First-principles data

crystal, system, theory, remark, energy change of reaction from isolated reactants to adsorbed products [eV]
amorphous HfO2 with 6.7 OH per nm², "reaction GeCl4 → GeCl3* + Cl*, 1.19 nm² cell", rev-vdW-DF2//r2SCAN+rVV10, not checked against measurements; one patch of a glass that a learned potential made, -1.10